DFT results

When TaGa2 (space group P4/mmm, no. 123) is calculated with vdW-DF3-opt2, the E_f is 0.0 eV atom⁻¹. When BeHgS2 (space group Cm, no. 8) (biaxially strained by -0.75% in the (001) plane) is calculated with r²SCAN, the lowest zone-center optical phonon frequency (negative if imaginary) is 20.01 cm^-1, the ⟨ε∞⟩ is 6.747 and the isotropically averaged refractive index n(λ → ∞) is 2.598.